SnWO5 [Pmn21] by PBE0@PBE => theoretical band gap 3.2 eV
ordered Zr0.5Hf0.5N [P4/mmm, #123] by r²SCAN => bulk modulus B0 273 GPa
Ag1 Mg1 N1 [Pnma, #62], uniaxially strained by +1.6% along [100], zero transverse strain by PBE => density of states within about 0.4 eV of the Fermi energy 0.168 states/eV per atom
CuAu-type In0.5Ga0.5P, ε_biax = -1.5% in the (001) plane by PET-OMat-S (machine-learned potential) => V/N 23 Å3/atom